Calculated properties

Interstitial Ar in BN (space group F-43m) was studied in DD-RSH-CAM, where its nearest-neighbour distance dNN of Ar (neighbour: N), charge +2 equals 1.68 angstrom, its nearest-neighbour distance dNN of Ar (neighbour: B), charge +1 equals 1.58 angstrom, its nearest-neighbour distance dNN of Ar (neighbour: B), charge 0 equals 1.48 angstrom and its nearest-neighbour distance dNN of Ar (neighbour: B), charge -2 equals 1.58 angstrom.